DFT results

r²SCAN run on KLaNb₄O₁₂ in Pccm finished: magnetization M = 0.0 Bohr magnetons per atom